Calculated properties

Na₄In₄AsP₃ [P1] by HSE06 => E_form -0.40 eV atom⁻¹
RaI4 [P-1], S substituting for I (site 2 of 4), 1 in 24 by r²SCAN => net spin magnetization integrated over the cell 1 Bohr magnetons, maximum local spin moment 0.315 Bohr magnetons